Computed values

| compound | symmetry | case | method | remark | result |
|---|---|---|---|---|---|
| the intermediate in the aqueous cleavage of the Si-Br bond of Si(SiH3)3-Br (a cluster model of silicon after a halogen's etch) by acid hydrolysis with H3O⁺ | - | 4 further explicit waters, etchant at 1 mol/L, associative path; at this point: adduct | ωB97M-V/SMD//B3LYP-D4 | - | Si-Br Wiberg bond order (bond to the leaving group) 0.35; intrinsic atomic orbital charge on the central Si 0.29 e; intrinsic atomic orbital charge on the leaving Br -0.63 e; Si-O Wiberg bond order (new bond) 0.40 |
| gas-phase protolysis WH2Cp2 + PH3 → WH(PH2)Cp2 + H2 | - | - | ωB97M-V on a saddle from the learned potential OrbMol-v2 | not checked against measurements; DFT didn't confirm this saddle | transition-state electronic energy relative to the separated reactants (singlet path, step 1 of 2) 371.9 kJ/mol; transition-state electronic energy relative to the separated reactants (singlet path, step 2 of 2) 431.0 kJ/mol |
| added chlorine atom in amorphous W₂N | - | mean over cells, without zero-point energy | PBEsol on rescaled r2SCAN geometries | not checked against measurements; a cell of the glass isn't fully settled; the settled glass's own saddles weren't calculated, which makes the barrier unsure; an unconverged hop may be higher; the glass itself settled at a saddle, which makes this unsure; leaves out a cell with no converged saddle; for H in metallic glasses such barriers are mostly above the measured ones; a learned potential made the glass | activation energy of permeation (per atom, from Cl2 gas) 3.71 eV |
| NiF₂(110) surface | - | top Ni atom (originally bonded to 5 F) carrying 1 H (the surface has 1 F fewer), 1.20 nm² cell | r2SCAN+rVV10 | - | Bader charge of the Ni atom 1.30 e; outward displacement of the Ni atom -0.38 Å; length of the Ni atom's shortest bond to the surface 1.98 Å; number of the Ni atom's remaining bonds to the surface 4 |
| a-GaZnO (Ga:Zn = 1:1) | - | O atom (bonded to 3 Ga; 2.64 Å from the defect) at an O vacancy holding one H (charge +1; as H on metal; the missing O was bonded to 2 Ga and 1 Zn; nearest metals Ga at 1.8 Å, Zn at 2.0 Å, Ga at 2.8 Å, Ga at 3.5 Å and Ga at 3.6 Å) | HSE06 on r2SCAN geometries | such values missed their lab check; a learned potential made the glass | quadrupole coupling C_Q of ¹⁷O 4.27 MHz |
| monoclinic ZrO2 | P21/c | As on Zr's site, net spin 1 μB at charge 0 and 0 μB at charge -1 | HISS | one charge is never the lowest (negative U); such barriers missed their lab check, and real ones can be far lower | classical capture barrier from the configuration-coordinate curves (electron capture at charge 0) 0.80 eV; Marcus capture barrier (electron capture at charge 0) 1.18 eV |
| initially bare ZrN(100), after adsorbing 14.3 Br per nm² | - | 0.84 nm² cell | r2SCAN+rVV10 | a rebuilt layer, which a real surface needn't reach; its electronic state is in doubt | mean Bader charge before the modification (surface Zr bonded to 1 Br of the added atoms) 1.91 e; mean Bader charge after the modification (surface Zr bonded to 1 Br of the added atoms) 2.08 e; mean length of the intact back bonds to N before the modification (surface Zr bonded to 1 Br of the added atoms) 2.288 Å; mean length of the intact back bonds to N after the modification (surface Zr bonded to 1 Br of the added atoms) 2.280 Å |
| HF* → F* + H* elementary step on the (112) facet of tetragonal MoSi₂ (Si termination, 16.9 F/nm² precoverage) | - | 1.24 nm² cell | rev-vdW-DF2 | this method missed its lab check on clean surfaces' barriers; the layer has a lower arrangement that the search missed; the barrier may be too high, as the path starts above the reactants' lowest state; the surface itself rearranges; the layer rearranges into a higher form than its reference, and a lower one may exist; may include a further rebuilding of the surface | energy of the transition state relative to the gas-phase reactant 0.88 eV; energy of the transition state less that on the clean surface, both relative to the gas 0.80 eV |
| gaseous Ni(EtCp)2 | - | name: bis(ethylcyclopentadienyl)nickel | G0W0@ωB97X-D3(BJ)//ωB97X-D3(BJ) | not checked against measurements | binding energy of occupied level 1 (counted from the highest, with levels of like energy grouped) 6.6 eV; binding energy of occupied level 2 (counted from the highest, with levels of like energy grouped) 8.4 eV; binding energy of occupied level 3 (counted from the highest, with levels of like energy grouped) 8.5 eV; binding energy of occupied level 4 (counted from the highest, with levels of like energy grouped) 8.8 eV; binding energy of occupied level 5 (counted from the highest, with levels of like energy grouped) 8.8 eV; binding energy of occupied level 6 (counted from the highest, with levels of like energy grouped) 9.3 eV |
| indium(III) antimonide | - | Coᵢ defect, in the growth that favours it most, with chemical potentials relative to the elements of 0 eV for Co | r2SCAN+rVV10 with HSE06 band edges | an unsure finite-size correction; a lower state may be missing; not checked against measurements | formation energy with Fermi level at valence band top (charge +1) 1.49 eV; formation energy with Fermi level in mid gap 1.67 eV |
| the gas-phase insertion ZrCl4 + SiHCl → Zr(SiHCl2)Cl3 | - | - | collision theory for hard spheres 5 Å across | not checked against measurements; no saddle was found, and the real rate may be far lower; may be far slower at low pressure | log10 of an upper bound on the rate constant in cm³ molecule⁻¹ s⁻¹ (100 °C, high-pressure limit) -9.5; log10 of an upper bound on the rate constant in cm³ molecule⁻¹ s⁻¹ (200 °C, high-pressure limit) -9.5; log10 of an upper bound on the rate constant in cm³ molecule⁻¹ s⁻¹ (300 °C, high-pressure limit) -9.4; log10 of an upper bound on the rate constant in cm³ molecule⁻¹ s⁻¹ (400 °C, high-pressure limit) -9.4 |
| the gas-phase reaction MoCp2 + SiH3NHSiH3 → MoH(N(SiH3)2)Cp2 | - | second reactant: a molecular model of an imide bridge; surface modeled: silicon nitride | transition-state theory with Eckart tunneling on r2SCAN-D4//ωB97X-D3(BJ) | not checked against measurements; needs a change of spin, so may be far slower; another path, which needs no crossing of spins, may set the rate | log10 of the rate constant in cm³ molecule⁻¹ s⁻¹ (100 °C, singlet path, high-pressure limit) -21.5; log10 of the rate constant in cm³ molecule⁻¹ s⁻¹ (200 °C, singlet path, high-pressure limit) -20.4; log10 of the rate constant in cm³ molecule⁻¹ s⁻¹ (300 °C, singlet path, high-pressure limit) -19.6; log10 of the rate constant in cm³ molecule⁻¹ s⁻¹ (400 °C, singlet path, high-pressure limit) -19.0 |
| interstitial O near the interface of SiO2 on Si0.75Ge0.25(110) strained to Si | - | 0.3 Å into the Si0.75Ge0.25 from interface 1, bonded to 2 Si at charge 0, bonded to 2 Si at charge -2 | r²SCAN | one site in one model; one charge is only metastable; the same calculation in HSE06 missed its lab check | transition level above valence band of Si0.75Ge0.25 (0/-2) 2.14 eV |
| 4H-silicon carbide | - | Sc_Si-Be_Si pair, 4H polytype, charge 0, spin 1/2, on the quasi-cubic site of Si and the quasi-cubic site of Si, about C1 symmetry, nucleus: Be with 4 C at 1.76 to 1.91 Å, part of the defect, 1.91 Å from the atom with the most spin | DD-PBE0 on HSE06 geometries | the sign means little, as η is near 1 | quadrupole coupling eQVzz/h of ⁹Be 1.46 MHz |
| a-InZnO (In:Zn = 1:1) | - | O atom (of those within 4 Å) whose 1s level changes most at an O vacancy (charge 0) | HSE06 on r2SCAN geometries | such values missed their lab check; a learned potential made the glass; some sites may ionize in a larger cell; some sites aren't minima in HSE06; some sites include a lasting rearrangement of the glass | size of the quadrupole coupling C_Q of ¹⁷O (mean over the 7 sites where it's bonded to 1 In and 3 Zn) 2.17 MHz |
| gaseous AsHF | - | name: fluorohydridoarsenic | binary-encounter-Bethe (BEB) theory on Hartree-Fock orbitals with an ωB97M-V threshold | this method missed its lab check | peak total electron-impact ionization cross section 4.83 Å² |